Simulation summary

TiNiAl (P6_3/mmc, No. 194) by DFT-HSE06 => theoretical band gap 0.00 eV